{"formula": "monoclinic potassium scandium tungstate", "sg": "C2/c", "xc": "DFT-r2SCAN", "main component Vzz of the EFG tensor at K [×10²¹ V/m²]": -0.24, "potassium electric field gradient (EFG) asymmetry parameter": 0.96, "unsigned quadrupole coupling constant (QCC) of K [MHz]": 0.345, "highest-frequency K NQR line [MHz]": 0.198, "main component Vzz of the EFG tensor at Sc [×10²¹ V/m²]": 3.95, "scandium electric field gradient (EFG) asymmetry parameter": 0.44}
{"formula": "hexagonal B6C3Th2Zr", "sg": "P6/mmm", "xc": "DFT-r2SCAN", "unscreened intraband plasma energy [eV]": 3.32, "lowest bare plasma energy over all polarisations [eV]": 3.11, "first (lowest) plasmon energy [eV]": 17.41, "solar absorptance of an opaque sample [%]": 46, "visible transmittance T_vis at a film thickness of 10 nm [%]": 35, "hyperbolic window width [eV]": 0.00}
{"formula": "orthorhombic Cu3La3Zn", "sg": "Cmcm", "xc": "DFT-r2SCAN", "volume [Å³ per atom]": 22.6}
{"formula": "tetragonal Al16Rh3Sc4", "sg": "P4/mmm", "xc": "DFT-r2SCAN", "main component Vzz of the EFG tensor at Sc [×10²¹ V/m²]": 1.17, "scandium electric field gradient (EFG) asymmetry parameter": 0.58, "unsigned quadrupole coupling constant (QCC) of Sc [MHz]": 6.23, "highest-frequency Sc NQR line [MHz]": 1.29}
{"formula": "CoS2O6F2", "sg": "P-3", "xc": "r2SCAN+U+rVV10", "Co 3d PDOS per atom integrated over occupied states": 7.2, "DOS-weighted average of E − E_VBM over occupied Co 3d states [eV]": -2.20, "S 3p PDOS per atom integrated over occupied states": 1.3, "DOS-weighted average of E − E_VBM over occupied S 3p states [eV]": -7.06, "O 2p PDOS per atom integrated over occupied states": 4.9, "DOS-weighted average of E − E_VBM over occupied O 2p states [eV]": -3.73}
{"formula": "triclinic I10La6Tc", "sg": "P-1", "xc": "r2SCAN+rVV10", "minimum lanthanum–technetium bond distance d_min [Å]": 2.83, "minimum lanthanum–iodine bond distance d_min [Å]": 3.16}
{"formula": "rhombohedral PtRhTe2", "sg": "R3m", "xc": "r2SCAN+rVV10", "ρλ along the worst axis [×10⁻¹⁶ Ω m²]": 19.3}
{"formula": "HgRuBr2F4", "sg": "C2/m", "xc": "r2SCAN+rVV10", "mh at 8° to [100] [m_e]": 7.1, "mh* along b [m_e]": 7.4}
{"formula": "trigonal S3Sr2Y", "sg": "P-3m1", "xc": "DFT-r2SCAN", "main component Vzz of the EFG tensor at Sr [×10²¹ V/m²]": -1.37, "strontium electric field gradient (EFG) asymmetry parameter": 0.00, "unsigned quadrupole coupling constant (QCC) of Sr [MHz]": 10.1, "highest-frequency Sr NQR line [MHz]": 1.68, "main component Vzz of the EFG tensor at Y [×10²¹ V/m²]": 1.02, "yttrium electric field gradient (EFG) asymmetry parameter": 0.00}
{"formula": "Zr2InSb2", "sg": "P4/mbm", "xc": "DFT-r2SCAN", "N(EF) including spin-orbit coupling [per eV per atom]": 0.52}
{"formula": "Tl2PtCl6", "sg": "Fm-3m", "xc": "DFT-HSE06", "computed minimum direct band gap [eV]": 2.60, "computed electronic band gap Eg with SOC included [eV]": 2.55, "computed min. direct gap (incl. SOC) [eV]": 2.62}
{"formula": "monoclinic CrS4Sb", "sg": "C2/m", "xc": "DFT-r2SCAN", "mean combined spin moment of each Cr atom and the polarization it induces [μ_B]": 2.91}